formula, symmetry, lab value, functional, calculated bandgap energy [eV]
ilmenite-type SnMgO₃, "R-3, #148", "SnMgO3 (phase not stated): optical gap = 3.38 eV (film, direct allowed, spray-deposited from 1:1 Mg:Sn solution, annealed at 500 C, Tauc plot)", PBE, 2.81